Calculated properties

The H_i–V_Ge center in rutile germania (P42/mnm) (charge -2, spin 1/2, about Cs symmetry, nucleus: Ge with 6 O at 1.78 to 1.95 Å, 3.37 Å from the atom with the most spin, mean of 2 alike) was studied in r²SCAN on HSE06 geometries (remark: the isotropic part lacks core polarization), where its isotropic ⁷³Ge hyperfine coupling a equals 1.72 MHz and its axial ⁷³Ge hyperfine coupling b (A∥ = a + 2b) equals -0.07 MHz. Within HSE06, the point defect C_i in zinc-blende Si0.5Ge0.5 (F-43m) (an ordered alloy, charge -1, spin 1/2, about Cs symmetry, nucleus: Ge with 1 C at 1.88 Å and 2 Si at 2.32 Å, with the most spin) (remark: the isotropic part lacks core polarization) is found to have an isotropic ⁷³Ge hyperfine coupling a of -50.9 MHz and an axial ⁷³Ge hyperfine coupling b (A∥ = a + 2b) of -21.7 MHz. A vacancy of Ge next to interstitial F in diamond-cubic Ge (Fd-3m) (at the measured lattice, charge -2, spin 1/2, about C1 symmetry, nucleus: Ge with 4 Ge at 2.46 to 2.54 Å, 5.61 Å from the atom with the most spin) was studied in PBEsol on HSE06 geometries (remark: probably depends on the cell's size; sensitive to the k-mesh; the isotropic part lacks core polarization), where its isotropic ⁷³Ge hyperfine coupling a equals -21.8 MHz and its axial ⁷³Ge hyperfine coupling b (A∥ = a + 2b) equals -2.47 MHz. The Cr_i–Ge_Si center in silicon-I (charge +1, spin 5/2, about C2v symmetry, nucleus: Ge with 4 Si at 2.39 to 2.47 Å and 1 Cr at 2.78 Å, part of the defect, 2.78 Å from the atom with the most spin) was studied in DD-PBE0 on HSE06 geometries (remark: the isotropic part lacks core polarization), where its isotropic ⁷³Ge hyperfine coupling a equals 0.30 MHz and its axial ⁷³Ge hyperfine coupling b (A∥ = a + 2b) equals -0.75 MHz. The Ge_Si–As_Si center in alpha-quartz silica (charge 0, spin 1/2, about C1 symmetry, nucleus: Ge with 4 O at 1.71 to 1.75 Å, part of the defect, 3.0 Å from the atom with the most spin) was studied in PBEsol on HSE06 geometries (remark: this charge is never the stable one; the isotropic part lacks core polarization), where its isotropic ⁷³Ge hyperfine coupling a equals 6.95 MHz and its axial ⁷³Ge hyperfine coupling b (A∥ = a + 2b) equals 0.24 MHz. Within PBEsol on HSE06 geometries, the V_Ga–Ge_Ga center in beta-gallium(III) oxide (charge 0, spin 1, on the Ga site with 4 O at a mean 1.84 Å and the Ga site with 4 O at a mean 1.84 Å, about C2h symmetry, nucleus: Ge with 6 O at 1.90 to 1.93 Å, part of the defect, 3.72 Å from the atom with the most spin) (remark: the isotropic part lacks core polarization) is found to have an isotropic ⁷³Ge hyperfine coupling a of 1.14 MHz and an axial ⁷³Ge hyperfine coupling b (A∥ = a + 2b) of -0.05 MHz. Within HSE06, Ge on Si's site next to O on N's site in β-Si3N4 (P63/m) (charge 0, spin 1/2, on the N site with 3 Si at a mean 1.73 Å, about Cs symmetry, nucleus: Ge with 3 N at 1.84 to 1.86 Å, part of the defect and with the most spin) (remark: this charge is never the stable one; the isotropic part lacks core polarization) is found to have an isotropic ⁷³Ge hyperfine coupling a of -512 MHz and an axial ⁷³Ge hyperfine coupling b (A∥ = a + 2b) of -22.5 MHz.